Calculated properties

harmonic transition-state theory on RPBE//rev-vdW-DF2 run on the reaction CH3C(CH2)OH* → CH3C(CH)OH* + H* on Ru(10-11) finished: log10(kf/s⁻¹) at 200 °C = 10.3, log10(kf/s⁻¹) at 300 °C = 10.8, log10(kf/s⁻¹) at 400 °C = 11.2, base-10 logarithm of the per-site reverse rate constant in s⁻¹ at 300 °C and unit coverages = 6.2, log10 of the reaction probability per gas-surface collision at 300 °C = -3.1
harmonic transition-state theory on optB88-vdW//rev-vdW-DF2 run on NBN* dissociation to BN* + N* at the (321) surface of molybdenum (remark: the same calculation in rev-vdW-DF2 missed its lab check on barriers) finished: log10(kf/s⁻¹) at 200 °C = 2.6, log10(kf/s⁻¹) at 300 °C = 4.4, log10(kf/s⁻¹) at 400 °C = 5.6, base-10 logarithm of the per-site reverse rate constant in s⁻¹ at 300 °C and unit coverages = 3.6